Calculated properties

With r²SCAN+rVV10, we obtain for F-43m AlP(110) on I-42d CuGaS2(110), fit 4 (remark: this method missed its lab check) a valence offset (film less substrate) of -0.44 eV and a conduction offset (film less substrate) of 0.16 eV.